DFT results

1. La2InN (space group P63/mmc): DFT-HSE06 electronic DOS in a window of about ±0.2 eV centered on the Fermi energy 0.909 states/eV per atom
2. Co3Si (space group Pm-3m): DFT-HSE06 electronic DOS in a window of about ±0.2 eV centered on the Fermi energy 0.274 states/eV per atom, spin polarization P close to the Fermi level -5.82 %, largest atomic spin magnetic moment 1.776 μ_B
3. Hf3WN4 (space group Cmmm): DFT-HSE06 electronic DOS in a window of about ±0.2 eV centered on the Fermi energy 0.188 states/eV per atom
4. WC-type ZrS (space group P-6m2), -2% biaxial strain in the (10-10) plane: r2SCAN+SOC electronic DOS in a window of about ±0.2 eV centered on the Fermi energy 0.084 states/eV per atom, strain energy per atom 13.02 meV/atom, average in-plane normal stress (+ tensile, − compressive) -5.970 GPa